We ran r2SCAN on HSE06 geometries on Co on Al's site in wurtzite AlN (space group P63mc) (charge 0, spin 2, about Cs symmetry, nucleus: Al with 4 N at 1.89 to 1.91 Å, 3.06 Å from the atom with the most spin) and found that its e²qQ/h of ²⁷Al is 2.87 MHz and its Voronoi atomic spin population ρ is 0.011 electrons.